Calculated properties

formula	space group	case	functional	remark	highest zone-center phonon [cm⁻¹]
CaMgPO4F	C2/c	-	r2SCAN+D4	without LO-TO splitting	1072
cubic Zr3AlC	Pm-3m, No. 221	constrained to the Ti3AlC lattice	DFT (PBEsol)	without LO-TO splitting	830